DFT results

## fluorinated α-Al2O3(0001), with 10.2 F per nm², reaction Al(OH)3* → Al vacancy + Al(OH)3(g) at a top Al atom (originally bonded to 3 F and 3 O), in a rebuilt form of the surface, 1.37 nm² cell
RPBE//r²SCAN+rVV10 results
remark: not checked against measurements; a state may be metastable; the surface has many rebuilt forms, and lower ones may exist
desorption energy of the volatile etch product: 4.00 eV

## lutetium-doped Hf<sub>0.5</sub>Zr<sub>0.5</sub>O<sub>2</sub> in the polar Pca2_1 phase, Lu on 6.25% of cation sites with compensating V_O on 1.56% of O sites, (001)-oriented film at 0% epitaxial strain, biaxial, one Hf<sub>15</sub>Zr<sub>15</sub>Lu<sub>2</sub>O<sub>63</sub> special quasirandom structure, uniform switching through the t-phase
DFT-LDA results
remark: the same calculation in r2SCAN+rVV10 missed its lab check; real films switch at far lower fields
intrinsic coercive field from the maximum slope of the switching path, forward: 10.4 MV/cm
E<sub>c</sub>,int from the path's maximum slope, backward direction: 8.8 MV/cm

## non-crystalline GeS<sub>2</sub>, reaction Ge-S + H2 → Ge-H + H-S of one molecule with one Ge-S bond, one bond selected for low E<sub>TS</sub>, r = 2.33 Å, CN(attacked Ge) = 4 S, CN(leaving S) = 3 Ge, θ(Ge–S–Ge) = 76° and 81° relative to the bond
transition-state theory on r²SCAN+rVV10 results
remark: not checked against measurements; a learned potential made the glass; may be several orders of magnitude too high; a higher saddle may lie on the way; no tunnelling or back reaction
decadic logarithm of the rate coefficient in s⁻¹ for a molecule in the site neighbouring the bond at 25 °C: -0.7
log10 per-bond rate (s⁻¹, equilibrated with 1 bar of gas, 25 °C): -4.0

## ZnInGaO<sub>4</sub> (space group #160), Pb-for-In substitution, ordered structure, charge state +1, phonon-carrier scattering neglected, defect concentration 1×10²⁰ cm⁻³, directionally averaged
PBEsol (partly with r²SCAN force constants) + T-matrix and Boltzmann transport results
remark: the same calculation in r2SCAN missed its lab check on dopants that give free carriers; the defect's scattering is probably a little low; the real, disordered material conducts heat much less well
lattice thermal conductivity κ<sub>L</sub> at 300 K for a boundary mean free path of 20 nm: 5.06 W/(m K)
lattice thermal conductivity κ<sub>L</sub> at 300 K for a boundary mean free path of 100 nm: 8.67 W/(m K)
lattice thermal conductivity κ<sub>L</sub> at 300 K for a boundary mean free path of 1000 nm: 14.2 W/(m K)

## gallium zinc oxide (amorphous, 5 Ga per 1 Zn), H atom (neighbours Ga at 1.62 Å (which has 3 O), Zn at 1.79 Å (3 O); nearest O at 2.56 and 2.64 Å) at an O vacancy with one H 2.2 Å away (charge -1; as H on metal; the missing O was bonded to 2 Ga and 1 Zn; the metals nearest to the vacant site are Ga at 1.6 Å, Ga at 1.7 Å, Zn at 2.4 Å, Ga at 3.0 Å and Ga at 3.1 Å)
LAK on r²SCAN geometries results
remark: such values missed their lab check, which had only other elements; a learned potential made the glass; metals trap two of the electrons
C_Q(²H): 0.086 MHz
EFG asymmetry parameter η: 0.10

## gas-phase ion-pair formation e⁻ + LaCl3(NMe3) → LaCl3⁻ + NMe3⁺ + e⁻
ωB97M-V//ωB97X-D3(BJ) results
remark: not checked against measurements
0 K thermochemical limit for the reaction: 7.87 eV

## splitting of CCCH<sub>2</sub>CH<sub>2</sub>CH(O)CO* into co-products CCCH<sub>2</sub>CH<sub>2</sub>CHO* and CO* on the (100) face of iridium
rev-vdW-DF2 results
C–C separation in the transition state of the bond undergoing scission: 2.13 angstrom
ν<sub>imag</sub> of the transition state (magnitude, slab frozen): 475 cm⁻¹
net atomic Bader charges summed over the adsorbate in the transition state: -0.88 e
zero-point energy correction to the forward activation energy: -0.08 eV

## pristine Pt(111), Mo atom (bonded to 6 C) of intact adsorbed Mo(CO)6, adsorbate coverage of 0.94 per nm²
RPBE ΔSCF on r²SCAN+rVV10 geometries results
remark: not checked against measurements; at best metastable, as a reacted form is lower; less sure for a transition metal in a compound
vacuum-referenced Mo 3d5/2 binding-energy shift from Mo bonded to 6 C in gas-phase molybdenum hexacarbonyl (using the adsorbate-free surface's work function): -1.32 eV